Calculated properties

[r2SCAN+U] nickel hafnium oxide (NiHf₂O₅) [Pc, monoclinic]: mass density = 8.85 g/cm3, formation energy with respect to competing phases = 50 meV atom⁻¹